DFT results

Task: estimate the MACE-MPA-0 (machine-learned potential) result for TaSi (space group Fm-3m).
Answer: VRH shear modulus G 102.9 GPa, Young's modulus E in the Hill approximation 237.5 GPa, elastic stiffness c11 440.4 GPa, elastic stiffness c12 -48.85 GPa, elastic stiffness c44 52.49 GPa and ν_H 0.153

Task: estimate the GFN1-xTB (tight binding) result for SnCSi22 (space group No. 1).
Answer: VRH shear modulus G 47.69 GPa, Young's modulus E in the Hill approximation 121.7 GPa, Γ-point frequency of the computational cell's topmost phonon branch 491.6 1/cm, SnSi11–CSi11 mixing energy (C2 endmembers as reference) 4.172 meV atom⁻¹, ν_H 0.275 and Vickers hardness H_V from an empirical formula 7.201 GPa